Simulation summary

## SiTe (space group C2/m)
r2SCAN+rVV10 results
net magnetic moment μ: 0.0 Bohr magnetons per atom

## LiAs (space group P2_1/c)
r²SCAN results
crystal density: 3.74 g/cm³
energy relative to competing phases: -11 meV atom⁻¹
cohesive energy: 2.79 eV/atom
expt.: density 3.77 g/cm³ (monoclinic, X-ray)